{"compound": "5-layer stack of WS2 in AbA BcB CaC BcB CaC stacking", "system": "bottom-up stacking notation, uppercase anions", "method": "optB86b-vdW", "remark": "not checked against measurements", "difference in mean electrostatic potential at the atomic sites (layer 2 minus layer 1, counted from the bottom) [mV]": -49.6, "difference in mean electrostatic potential at the atomic sites (layer 3 minus layer 2, counted from the bottom) [mV]": -56.8, "difference in mean electrostatic potential at the atomic sites (layer 4 minus layer 3, counted from the bottom) [mV]": 56.2, "difference in mean electrostatic potential at the atomic sites (layer 5 minus layer 4, counted from the bottom) [mV]": -63.9}
{"compound": "3-layer stack of InSe in AbbA BccB CbbC stacking", "system": "bottom-up stacking notation, uppercase anions", "method": "rev-vdW-DF2 with spin-orbit coupling", "remark": "not checked against measurements", "difference in mean electrostatic potential at the atomic sites (layer 2 minus layer 1, counted from the bottom) [mV]": 6.6, "difference in mean electrostatic potential at the atomic sites (layer 3 minus layer 2, counted from the bottom) [mV]": -17.3}
{"compound": "AbA–BcB–CaC–BcB stacking configuration of 4-layer WSe2", "system": "bottom-up stacking notation, uppercase anions", "method": "rev-vdW-DF2 with spin-orbit coupling", "remark": "not checked against measurements", "difference in mean electrostatic potential at the atomic sites (layer 2 minus layer 1, counted from the bottom) [mV]": -42.6, "difference in mean electrostatic potential at the atomic sites (layer 3 minus layer 2, counted from the bottom) [mV]": -51.0, "difference in mean electrostatic potential at the atomic sites (layer 4 minus layer 3, counted from the bottom) [mV]": 40.4}
{"compound": "5-layer stack of BN in Ab Bc Ab Ba Cb stacking", "system": "bottom-up stacking notation, uppercase anions", "method": "r2SCAN+rVV10", "remark": "not checked against measurements", "difference in mean electrostatic potential at the atomic sites (layer 2 minus layer 1, counted from the bottom) [mV]": 139.0, "interlayer electron transfer from layer 1 up to layer 2 [×10¹² cm⁻²]": -3.29, "difference in mean electrostatic potential at the atomic sites (layer 3 minus layer 2, counted from the bottom) [mV]": -115.5, "interlayer electron transfer from layer 2 up to layer 3 [×10¹² cm⁻²]": 3.24, "difference in mean electrostatic potential at the atomic sites (layer 4 minus layer 3, counted from the bottom) [mV]": -6.5, "interlayer electron transfer from layer 3 up to layer 4 [×10¹² cm⁻²]": -0.01}
{"compound": "a 5-layer stack of MoS2 in AbA BaB AcA CbC BcB stacking", "system": "sites lettered from the bottom, anions in capitals", "method": "rev-vdW-DF2 with spin-orbit coupling", "remark": "not checked against measurements", "difference in mean electrostatic potential at the atomic sites (layer 2 minus layer 1, counted from the bottom) [mV]": 9.0, "difference in mean electrostatic potential at the atomic sites (layer 3 minus layer 2, counted from the bottom) [mV]": -61.6, "difference in mean electrostatic potential at the atomic sites (layer 4 minus layer 3, counted from the bottom) [mV]": -63.5, "difference in mean electrostatic potential at the atomic sites (layer 5 minus layer 4, counted from the bottom) [mV]": -10.3}
{"compound": "4-layer stack of H-MoTe2 in AbA BcB AbA BaB stacking", "system": "bottom-up stacking notation, uppercase anions", "method": "r2SCAN+rVV10", "remark": "not checked against measurements", "difference in mean electrostatic potential at the atomic sites (layer 2 minus layer 1, counted from the bottom) [mV]": -41.8, "interlayer electron transfer from layer 1 up to layer 2 [×10¹² cm⁻²]": 1.44, "difference in mean electrostatic potential at the atomic sites (layer 3 minus layer 2, counted from the bottom) [mV]": 48.7, "interlayer electron transfer from layer 2 up to layer 3 [×10¹² cm⁻²]": -1.58, "difference in mean electrostatic potential at the atomic sites (layer 4 minus layer 3, counted from the bottom) [mV]": -5.4, "interlayer electron transfer from layer 3 up to layer 4 [×10¹² cm⁻²]": 0.09}
{"compound": "stack of α-In2Se3-type Ga2Se3 (fourfold side up), α-In2Se3-type Ga2Se3 (fourfold side down) and α-In2Se3-type Ga2Se3 (fourfold side up) (bottom to top) in AcBbA BcCaB CbAaC stacking", "system": "bottom-up stacking notation, uppercase anions", "method": "HSE06 on r2SCAN+rVV10 geometries", "remark": "not checked against measurements", "difference in mean electrostatic potential at the atomic sites (layer 2 minus layer 1, counted from the bottom) [mV]": -6.8, "difference in mean electrostatic potential at the atomic sites (layer 3 minus layer 2, counted from the bottom) [mV]": 24.6}
{"compound": "4-layer MoSe2 slab with stacking order AbA-BcB-AbA-BaB", "system": "bottom-up stacking notation, uppercase anions", "method": "rev-vdW-DF2 with spin-orbit coupling", "remark": "not checked against measurements", "difference in mean electrostatic potential at the atomic sites (layer 2 minus layer 1, counted from the bottom) [mV]": -40.9, "difference in mean electrostatic potential at the atomic sites (layer 3 minus layer 2, counted from the bottom) [mV]": 50.3, "difference in mean electrostatic potential at the atomic sites (layer 4 minus layer 3, counted from the bottom) [mV]": -9.0}